First-principles data

Q: What does PBEsol give for dilithium peroxide (LiO) [C2/m, #12]?
A: The shortest distance from Li to its first shell of neighbours is 1.955 Å and the longest distance from Li to its first shell of neighbours is 2.049 Å.

Task: estimate the r2SCAN result for Li1 Ta2 [P2₁/m, #11].
Answer: shortest distance from Li to its first shell of neighbours 2.683 Å and longest distance from Li to its first shell of neighbours 3.488 Å